First-principles data

hcp Ru(0001)–H–Ru(0001) junction with 12.3 H atoms per nm², stack given from the bottom upwards, close-packed rows aligned
functional: r²SCAN
remark: an idealized interface
net Bader charge per area of the H: -2.8 e/nm²

C54 TiSi₂(001)/TiSi₂(001) interface with 6.8 H atoms/nm², layers listed bottom to top, close-packed rows aligned, a < b < c setting
functional: r²SCAN
remark: an idealized interface
net Bader charge per area of the H: -4.3 e/nm²

W-W contact between bcc (110) faces with interfacial H at 7 at/nm², stack given from the bottom upwards, close-packed rows aligned
functional: r²SCAN
remark: an idealized interface
net Bader charge per area of the H: -3.0 e/nm²